formula, case, method, remark, result
hydroxylated anatase TiO2(001) with 4.7 terminal OH/nm², "reaction O-Ti(OiPr)3* + H2O → O-Ti(OH)(OiPr)2* + iPrOH (co-reactant's ligand exchange; following O-H* + Ti(OiPr)4 → O-Ti(OiPr)3* + iPrOH; the grafted Ti is bonded to one O and one OH of the surface), A = 1.28 nm² per surface cell", ωB97M-V//r²SCAN+rVV10, r2SCAN+rVV10 missed its lab check on barriers; a higher saddle may lie on the way; a lower path may exist; other bonds change too; the saddle covers only a later part of the step; the saddle covers only part of the step, activation energy of the reverse reaction starting from the adsorbed products 0.08 eV
"otherwise hydrogen-covered, 2×1-reconstructed (001) surface of silicon", "reaction Ge2H5* + H* → GeH2* + GeH4(g) (elimination from an adsorbed fragment; the group's GeH3 leaves with the other site's H, and its Ge atom bonds to that site) at the two atoms of one dimer (Ge-Ge2H5 and Ge-H), in-plane supercell area of 2.36 nm²", rev-vdW-DF2//r²SCAN+rVV10, not checked against measurements; other bonds change too, reverse activation energy (largest rise from a minimum to a saddle point) 0.90 eV
Si DB backed by three O atoms near the Si(110)/SiO2 interface, "4.3 Å into the amorphous SiO2 from interface 2, total charge 0, reaction: Si• + NH3 → Si-NH2 + H", HSE06, one path at one site in one model; the bonds that change differ from those named; an end point may not be fully relaxed; not checked against measurements, backward barrier 0.38 eV
clean GaAs(110) surface, "etch step *AsH2 + *AsH → *As + AsH3(g) (AsH3 forming from AsH2 and a neighbouring AsH; once the site has reacted with 3 HF), simulation cell of 1.35 nm²", r²SCAN+rVV10, not checked against measurements; a higher saddle may lie on the way; the initial surface may have a lower form; the product's form varies between like surfaces; the reference surface relaxed to a lower form; the saddle covers only a later part of the step; the saddle covers only part of the step, reverse barrier height measured from the adsorbed product state 1.17 eV
α-cristobalite SiO2(101) surface with 4.9 single silanol groups/nm², "reaction O-Zr(NMe2)3* + N2H4 → O-Zr(NMe2)2(NHNH2)* + HNMe2 (co-reactant's ligand exchange; following O-H* + Zr(NMe2)4 → O-Zr(NMe2)3* + HNMe2; the grafted Zr is bonded to one O and one OH of the surface), in-plane supercell area of 1.63 nm²", HSE06-D3(BJ)//r²SCAN+rVV10, r2SCAN+rVV10 missed its lab check on barriers; a barrierless path may exist; other bonds change too; the starting surface has a lower form, "Ea,rev (from adsorbed products) 0.85 eV"
clean AlN(10-10), "reaction N2H4(g) → NH2* + NH2* (dissociative adsorption; NH2 goes to the Al atom and NH2 to the N atom) at two bonded surface atoms (bare Al and bare N), 1.23 nm² cell", RPBE//r²SCAN+rVV10, r2SCAN+rVV10 missed its lab check on barriers; a lower path may exist; a spin crossing wasn't calculated; one fragment hasn't reached its own site; other bonds change too, reverse activation barrier Ea(rev) 1.10 eV
fluorinated wurtzite ZnO(10-10) with 11.9 F/nm², "ligand transfer F* + Al(CH3)2(OCH3) → OCH3* + AlF(CH3)2, which hands OCH3 to a top Zn atom (originally bonded to 4 F and 1 O), surface area of 1.34 nm² per cell", rev-vdW-DF2//r²SCAN+rVV10, "r2SCAN+rVV10 missed its lab check on barriers; a higher saddle may lie on the way; a lower path may exist; other bonds change too; the surface is metastable, as it has a lower form", "Ea,rev (from the adsorbed products) 1.61 eV; overall barrier including desorption (largest rise from any state to a later one) 1.64 eV"
RuAl(110) with 4.0 Cl per nm² on its terrace, "etch step *RuCl + *Cl → RuCl2(g) (the Ru is an adatom, and takes Cl from the terrace), surface area of 1.00 nm² per cell", rev-vdW-DF2//r²SCAN+rVV10, not checked against measurements; its electronic state is in doubt; r2SCAN+rVV10's magnetism here may be an artefact; the product is barely a minimum, "Ea,rev (from the adsorbed products) 0.08 eV"
"near-interface Ge dangling bond backed by three Ge, Al2O3 on Ge(001)", "0.7 Å into the Ge from interface 1, the upper (001) face of Ge against Al2O3, total charge 0, reaction: Ge-H + H2O → Ge-OH + H2", r²SCAN, "one path at one site in one model; an end point may not be fully relaxed; the climb out of an intermediate well exceeds this barrier; more than one step, with one saddle converged; not checked against measurements", backward barrier 0.96 eV
clean InP(110), "etch step *InCl + Cl2(g) → *InCl-Cl + Cl (on 1 P), where Cl is shared with In (Cl2 splitting its Cl-Cl bond; once the site has reacted with 1 Cl2), surface area of 1.47 nm² per cell", r²SCAN+rVV10, not checked against measurements; a barrierless path may exist; a higher saddle may lie on the way; a lower path may exist; the saddle covers only a later part of the step; the saddle covers only part of the step, barrier height for the reverse reaction 0.06 eV
dangling bond on an As atom bonded to two Ga atoms and one In atom close to the In0.5Ga0.5As(110)/Al2O3 interface, "1.1 Å into the In0.5Ga0.5As from interface 2, the lower (110) face of In0.5Ga0.5As against Al2O3, total charge -1, reaction: As-H + H in a bond of the channel → bare As + H2", HSE06, one path at one site in one model; the bonds that change differ from those named; the products have a lower arrangement; not checked against measurements, backward barrier 1.53 eV
"•Si≡(Ge,O,Si) dangling bond near the interface of the HfO2/SiO2/Si0.5Ge0.5(001) stack with the Si0.5Ge0.5 strained to Si", "0.4 Å into the Si0.5Ge0.5 from interface 4, the lower (001) face of Si0.5Ge0.5 against SiO2, total charge 0, reaction: Si-H + H′2 → Si-H′ + HH′", RPBE, one path at one site in one model; the products have a lower arrangement; the same calculation in HSE06 missed its lab check, backward barrier 1.60 eV; ΔE = E_final − E_initial 0.70 eV